crystal; case; functional; remark; result
wurtzite-phase Zn₀.₆₇Mg₀.₃₃O in which sulfur occupies 4.17% of the anion positions; cell relaxed to zero stress, single Zn₃₂Mg₁₆O₄₆S₂ SQS, all units switched together via the layered hexagonal phase; DFT-LDA; not checked against measurements; "switching barrier 74.7 meV per formula unit; energy of the reversed state relative to the start, with the dopants left in place 9.3 meV per formula unit; spontaneous polarization (half the charge switched along c) 82.9 μC/cm²"
Sc-substituted polar orthorhombic ZrO₂ with Sc on 12.5% of cation sites and 3.12% of the O sites vacant to compensate it; biaxially strained (+2%) (001) film, single Zr₂₈Sc₄O₆₂ SQS, coherent polarization reversal by exchange of the polar and nonpolar spacer layers; HSE06 on r2SCAN+rVV10 geometries; "not checked against measurements; the polar phase is strongly distorted"; switching barrier 21.9 meV per formula unit
Ba-substituted polar orthorhombic Hf₀.₇₅Zr₀.₂₅O₂ with Ba on 3.12% of cation sites and 1.56% of the O sites vacant to compensate it; stress-free, one Hf₂₃Zr₈BaO₆₃ SQS, homogeneous ferroelectric reversal along the tetragonal-mediated path; HSE06 on r2SCAN+rVV10 geometries; not checked against measurements; switching barrier 67.0 meV per formula unit
La-substituted polar orthorhombic HfO₂ with La on 6.25% of cation sites and 1.56% of the O sites vacant to compensate it; (111) layer under equibiaxial strain of -2%, one Hf₃₀La₂O₆₃ special quasi-random cell, domain-wall-free polarization reversal through the tetragonal phase; r2SCAN+rVV10; not checked against measurements; "switching barrier 72.6 meV per formula unit; energy of the reversed state relative to the start, with the dopants left in place 56.0 meV per formula unit; spontaneous polarization (half the charge switched along c) 49.4 μC/cm²; spontaneous polarization (normal to the film) 29.4 μC/cm²"